DFT results

formula; case; theory; remark; lg(k_f/s⁻¹), ZPE-corrected, at 125 °C; lg(k_f/s⁻¹), ZPE-corrected, at 400 °C; log10(k_rev/s⁻¹) with zero-point energy correction at 125 °C; log10(k_rev/s⁻¹) with zero-point energy correction at 400 °C
SiO2 on Si0.75Ge0.25(110) strained to Si; Si dangling bond (backed by three Si, a centre of the Pb family) near the interface, 0.9 Å into the Si0.75Ge0.25 from interface 1, total charge 0, reaction: Si-H → bare Si + H in a nearby bond; r2SCAN + transition-state theory with a kT/h prefactor; "one path at one site in one model; the same calculation in HSE06 missed its lab check"; -18.5; -5.4; 3.8; 7.7